Calculated properties

crystal & space group & case & method & electron affinity (EA) [eV] \\
\hline
antifluorite Na$_{2}$Se(1 1 0) surface & Fm$\bar{3}$m, no. 225 & slab thickness = 14.5 Å & HSE06@PBE & 2.49 \\